DFT results

Q: What does GGA-PBEsol give for the (001) surface of LiInSi2O6 (C2/c) (5.1 Å film)?
A: The EA is 4.70 eV.

Q: What does PET-MAD-S 1.6 (machine-learned potential) give for La4YGa5 (P4/mmm, #123) (remark: doubtful: it relaxed to a cell whose proportions differ from the given one's by over 8%)?
A: The arithmetic mean of the Voigt and Reuss shear moduli is 16.15 GPa, the Hill-averaged Young's modulus is 43.18 GPa, the elastic stiffness coefficient c11 is 59.50 GPa, the elastic stiffness coefficient c12 is 29.20 GPa, the elastic stiffness coefficient c13 is 55.54 GPa and the elastic stiffness coefficient c33 is 79.99 GPa.

Q: What does HSE give for the (100) surface plane of MgC2 (P42/mnm, #136) (3.9 Å thick)?
A: The E_vac − E_VBM is 7.58 eV.

Task: estimate the r2SCAN+D3(BJ) result for RhAsS (P213, #198).
Answer: computed bandgap energy 1.46 eV
As measured, RhAsS (phase not stated) has a band gap of 1.2 eV.

Q: What does r²SCAN give for the (100) surface plane of ZrCoCu2 (I4/mmm, #139) (3.6 Å thick) (remark: doubtful: the cells may be in different spin or electronic states, so their differences needn't come from the stated change)?
A: The surface energy σ is 1.95 J m-2.

Task: estimate the HSE result for the K_Sr defect in cubic perovskite SrSiO3 (1 of 8 replaced).
Answer: computed width of the largest electronic gap close to E_F 4.618 eV and computed HOMO-LUMO gap 0.000 eV

Task: estimate the rev-vdW-DF2 result for As2SO2 (C2, #5).
Answer: bulk modulus B_0 18 GPa

Task: estimate the r²SCAN result for HfCo2BSi (I4mm).
Answer: lattice parameter a 3.582 angstrom, lattice parameter c 8.958 angstrom, crystal density 9.686 g/cc, average nearest-neighbor distance 2.217 angstrom and mean nearest-neighbour (NN) distance of silicon for a coordination number of 5 2.199 angstrom

Q: What does PET-OMAD-S (machine-learned potential) give for MgCd7Si4 (P-43m, #215)?
A: The aggregate shear-wave velocity V_S is 1.736 km s⁻¹ and the Debye characteristic temperature from elastic data is 210.0 K.

Task: estimate the PET-OMat-S (machine-learned potential) result for the Sn_Pt defect in Cu3Au-type VPt3 (1 of 24 replaced).
Answer: substitutional energy 0.65 eV

Task: estimate the GGA-PBEsol result for hexagonal GdInO3.
Answer: ΔE_f -2.60 eV per atom

Task: estimate the HSE result for a neutral vanadium interstitial in TlGeVCl6 (P312, #149) (27 atoms per supercell, pure elements as reference) (remark: doubtful: it includes the strain energy of another functional's geometry).
Answer: defect formation enthalpy ΔH_f -2.06 eV